Formula; Space group; Theory; Result
K2InVBr6; P-1, no. 2; DFT-HSE06; calculated Eg^dir 1.19 eV
ZrHTeCl; R3m, no. 160; DFT-HSE06; "calculated Eg^dir 2.48 eV; calculated electronic band gap Eg with SOC included 1.95 eV; calculated SOC-corrected minimum direct gap 2.34 eV"
rhodium(III) fluoride; Fd-3m, no. 227; DFT-HSE06; "calculated Eg^dir 3.18 eV; calculated electronic band gap Eg with SOC included 3.06 eV; calculated SOC-corrected minimum direct gap 3.06 eV"
LiAg2IBr6; P1, no. 1; DFT-HSE06; "calculated Eg^dir 1.43 eV; calculated electronic band gap Eg with SOC included 1.32 eV; calculated SOC-corrected minimum direct gap 1.32 eV"
AuScS2; C2/c; DFT-HSE06; "calculated Eg^dir 2.07 eV; calculated electronic band gap Eg with SOC included 1.79 eV; calculated SOC-corrected minimum direct gap 1.99 eV"
Sr3BiI3; Pm-3m, no. 221; r2SCAN+rVV10; "calculated Eg^dir 1.51 eV; calculated electronic band gap Eg with SOC included 1.04 eV"
RbNCl; P2_1/c, no. 14; DFT-HSE06; "calculated Eg^dir 5.60 eV; calculated electronic band gap Eg with SOC included 5.56 eV"
UGeSe4; P2/m, no. 10; DFT-HSE06; "calculated Eg^dir 0.91 eV; calculated electronic band gap Eg with SOC included 0.58 eV; calculated SOC-corrected minimum direct gap 0.72 eV"
Cu3Mn2F12·12H2O; P-1, no. 2; DFT-HSE06; calculated Eg^dir 3.73 eV
Ba3GaAs3; Cmce; DFT-HSE06; "calculated Eg^dir 1.10 eV; calculated electronic band gap Eg with SOC included 1.05 eV"
CsPbVO4; P2_1/m, no. 11; DFT-HSE06; "calculated Eg^dir 5.00 eV; calculated electronic band gap Eg with SOC included 4.64 eV; calculated SOC-corrected minimum direct gap 4.75 eV"
MnAu2I4; I-42m, no. 121; r2SCAN+U+rVV10; "calculated Eg^dir 1.50 eV; calculated electronic band gap Eg with SOC included 1.33 eV"
CsMgNpTe3; Cmcm, no. 63; DFT-HSE06; calculated Eg^dir 1.88 eV
MgCoSnO4; Imma, no. 74; DFT-HSE06; "calculated Eg^dir 2.88 eV; calculated electronic band gap Eg with SOC included 2.88 eV"
NaNi2CoF8; Cmmm, no. 65; DFT-HSE06; calculated Eg^dir 2.68 eV
C15H10N2OS; P-1; DFT-HSE06; "calculated Eg^dir 3.04 eV; calculated electronic band gap Eg with SOC included 2.92 eV"